According to Stillinger-Weber (force field), Cd3Hg2Zn2Se7 (R3m) has a lowest optical phonon at the zone centre (negative if imaginary) of 23.49 cm⁻¹.